Computed values

rev-vdW-DF2 run on HCOOH* → COOH* + H* on Ru(10-15) with 0.6 p-cymene molecules per nm² preadsorbed, 1.69 nm² cell, cymene: p-cymene (remark: this method missed its lab check on clean surfaces' barriers; the search may have missed a lower arrangement of the layer) finished: reverse activation barrier from the separately adsorbed products = 0.99 eV
DFT-r2SCAN run on zincblende SiGe, Ga–vacancy defect pair (Ga_Si–Vac_Ge), ordered alloy, total magnetic moment 1 μB for q = 0 and 2 μB for q = -1 (remark: the same atoms are lower as another defect; the spin is unsure; from an extrapolated curve; such barriers missed their lab check, and real ones can be far lower) finished: classical capture barrier from the configuration-coordinate curves (electron capture at charge 0) = 0.27 eV
r2SCAN on HSE06 geometries run on ferroelectric orthorhombic HfO2, F–Ti defect pair (F_O–Ti_Hf), charge +2, spin 1/2, on the O site with 3 Hf at a mean 2.10 Å, about C1 symmetry, nucleus: Ti with 6 O at 1.88 to 2.10 Å and 1 F at 2.47 Å, part of the defect, 2.1 Å from the atom with the most spin (remark: the electron may be partly the host's own) finished: net spin on the atom (in its Voronoi cell) = -0.034 electrons
r2SCAN+rVV10 run on Ti/Au(100) (single adatom) (remark: the adatom is metastable, as it's lower once it enters or rearranges the surface; functionals disagree on its spin) finished: energy change on exchange with a surface atom = -0.703 eV